{"compound": "YCo4B", "space_group": "P6/mmm, hexagonal", "method": "DFT-PBEsol", "density [g cm⁻³]": 7.849, "avg. NN distance rNN [Å]": 2.225, "unit cell dimension a [Å]": 4.926, "cell parameter along the c axis [Å]": 6.754, "avg. distance from Co to its 2 NNs [Å]": 2.120, "observed": "a = 5.02 Å (CeCo4B type, 298 K)"}
{"compound": "Rb4CaCd3Cl12", "space_group": "Im-3m, cubic", "method": "DFT (LDA)", "density [g cm⁻³]": 3.537, "avg. NN distance rNN [Å]": 2.758, "unit cell dimension a [Å]": 10.24, "avg. distance from Ca to its 6 NNs [Å]": 2.598, "avg. distance from Cd to its 6 NNs [Å]": 2.548}